Computed values

r2SCAN predicts that a vacancy–Si defect pair (V_Ga–Si_Ga) in wurtzite gallium(III) nitride (P6_3mc, no. 186) (M_tot = 1 μ_B at q = +1, M_tot = 2 μ_B at q = 0) (remark: the spin is unsure; may be a broken-symmetry spin state; this method missed its lab check) has a trap level Et − Ev (1+/0) of 0.38 eV and a trap depth Ec − Et (1+/0) of 1.98 eV.

DD-r2SCAN gives F on O's site next to La on Hf's site in monoclinic HfO2 (P21/c) (in its lowest form at each charge) (remark: its two charges lie on unlike sites or axes; not checked against measurements) a trap level Et − Ev (0/2-) of 6.10 eV, a pressure coefficient of ε(0/-2) − EV of 8 meV/GPa and a pressure derivative of the (0/-2) level depth below the conduction-band minimum of 0 meV/GPa.